DFT results

crystal; method; remark; result
addition MoO2F2(g) + H2(g) → MoH(O)(OH)F2(g); r2SCAN-D4//ωB97X-D3(BJ); not checked against measurements; ΔH_rxn at 298 K 54.9 kJ/mol
gas-phase reaction cyclo[C(CH3)(SiH3)CHCHCHCH] → cyclo[C(SiH3)CHCHCHCH] + CH3; PBE0-D3(BJ); not checked against measurements; "enthalpy of reaction at 298 K 295.4 kJ/mol; reaction entropy at 298 K and 1 bar 181 J/(mol K)"
gas-phase reaction Ru(allyl)2(CO)2 + NH3 → Ru(allyl)(NH2)(CO)2 + propene; CCSD(T)//PBE0-D3(BJ); not checked against measurements; enthalpy of reaction at 298 K 89.2 kJ/mol
vapor-phase ligand metathesis of CuCl with Si2H6 giving CuH and SiH3SiH2Cl; r2SCAN-D4//ωB97X-D3(BJ); not checked against measurements; ΔH_rxn at 298 K 25.7 kJ/mol
gas-phase reaction C2H4 → CH2CH + H; rev-vdW-DF2//PBE0-D3(BJ); -; enthalpy of reaction at 298 K 456.1 kJ/mol
gas-phase reaction WOCl4 → WOCl3 + Cl; RPBE//PBE0-D3(BJ); -; enthalpy of reaction at 298 K 277.8 kJ/mol
gas-phase reaction CH2CHCHCCCH2 → CH2CHCCCCH + H2; r2SCAN+rVV10//PBE0-D3(BJ); not checked against measurements; enthalpy of reaction at 298 K 162.4 kJ/mol
bimolecular gas-phase abstraction step CH3 + SiH3N(CH3)2 → CH4 + SiH3N(CH2)(CH3); PW6B95-D3(BJ)//ωB97X-D3(BJ); -; ΔH_rxn at 298 K -62.8 kJ/mol